* Pd5Ag intermetallic (Cmmm, no. 65): r2SCAN magnetization 0.12 T, spin polarization of the density of states at the Fermi level -21 %
* Mn3Cr2Sn(PO4)6 (P1, no. 1): r2SCAN+U conduction-band effective mass 6.80 m0
* Cs2AgAsBr6 (Fm-3m, no. 225): r2SCAN+rVV10 arsenic 4p occupation number per atom 2.4, bromine 4p occupation number per atom 5.5, normalized first moment of the occupied Br 4p projected density of states about the VBM -2.47 eV
* Y2Au6Ga (P-3m1): r2SCAN interband contribution to ε_2 at 3 eV 5.0, interband contribution to ε_2 at 5 eV 7.7